DFT results

At the PBEsol level, the AlGa3BAs5(100) surface in Imm2 (5.8 Å film) shows a calculated E_gap of 0.00 eV. According to OFR2, Al3Cu2IrY3 in P-62m has a calculated E_gap of 0.00 eV. At the HISS level, the MnSrF6(11-20) surface in R-3m (10.7 Å film) shows a calculated E_gap of 6.03 eV. At the HSE06 level, the Ir2CaO6(11-20) surface in P-31m (7.9 Å film) shows a calculated E_gap of 0.62 eV. According to HSE06, ReRa2AgS2O4 in I4/mmm has a calculated E_gap of 1.83 eV. At the PBEsol level, W3Nb in Fm-3m shows a calculated E_gap of 0.00 eV. According to HSE03, CuRhTi in I4mm has a calculated E_gap of 0.00 eV. According to PBEsol, Al2TbSi2 in P-3m1 has a calculated E_gap of 0.00 eV. According to r²SCAN+rVV10, the Pd4RhY5(101) surface in P4/mmm (6.8 Å film) has a calculated E_gap of 0.00 eV. At the HSE03 level, BaSrTi2O6 in Fm-3m shows a calculated E_gap of 2.98 eV. As measured, Ba0.5Sr0.5TiO3 (alloy, Pm-3m) has an optical gap of 3.05 eV (film, spin-coated at 5500 rpm on Si, annealed at 850 C, Tauc plot from reflectance). At the DSH level, lanthanum aluminate in P21/m shows a calculated E_gap of 7.49 eV. Experiment gives LaAlO3 (perovskite, R-3c) a band gap of 5.6 eV. According to r²SCAN+rVV10+SOC, the CuAuSi(110) surface in F-43m (10.1 Å film) has a calculated E_gap of 0.00 eV. At the HSE06 level, a (100)-oriented film of MoV2Nb8 (about 8 Å thick (on the ordered crystal's own axes), with Ti for the outermost V) shows a calculated E_gap of 0.00 eV. At the r2SCAN level, Zn2Ca3As4 in C2/m shows a calculated E_gap of 0.00 eV. According to HSE06, the (010) surface of Fr4RbBr5 in Immm (3.6 Å film) has a calculated E_gap of 4.87 eV. At the WC level, rock-salt tin selenide in Fm-3m shows a calculated E_gap of 0.00 eV. In the lab, SnSe (orthorhombic distorted rocksalt) shows a band gap of 0.9 eV.